DFT results

crystal & symmetry & system & experimental value & method & remark & net magnetization [μB/atom] \\
\hline
Pt$_{2}$Ni$_{9}$Ge & I4/mmm & I4/mmm order with 67% unlike pairs & - & r²SCAN+rVV10 & - & 0.54 \\
URe$_{2}$ & Fd$\bar{3}$m & - & - & r²SCAN & - & 0.54 \\
FeCo2Si & P4/mmm & - & FeCo2Si (Fm-3m): saturation moment per atom = 1.49 μB & GGA-PBEsol & - & 1.29 \\
UAu$_{4}$Al & F$\bar{4}$3m & - & - & HISS & - & 0.51 \\
Zr2TiVS8 & P-3m1 & at 4 GPa & - & LDA (VWN)+U & - & 0.08 \\
Np$_{2}$Rh$_{2}$Sn & P4/mbm & +3% uniaxial strain along [001] & - & r²SCAN & - & 1.45 \\
Fe$_{5}$Pt$_{2}$PdNi$_{2}$ & P4/mmm & - & - & SCAN+rVV10 & - & 1.74 \\
Sc$_{2}$V$_{2}$O$_{7}$ & C2/m & spins ferromagnetic & - & SOGGA & - & 0.18 \\
FeNi & P4/mmm & on the lattice of FePt & unstrained Fe0.5Ni0.5 (alloy, Fm-3m): saturation moment per atom = 1.56 μB (single crystal, 300 K, disordered, volume magnetization) & GGA-PBEsol & - & 1.75 \\
LaNiO$_{6}$Cl & P312 & - & - & r²SCAN+rVV10 & not the ground state & 0.22 \\
Ni3Au & P63/mmc & - & Ni0.75Au0.25 (alloy, Fm-3m): saturation moment per atom = 0.32 μB (quenched solid solution, from saturation magnetisation extrapolated to 0 K) & HSE & - & 0.72 \\
MnAu2Ag6 & P-1 & - & - & GGA-PBEsol & - & 0.47 \\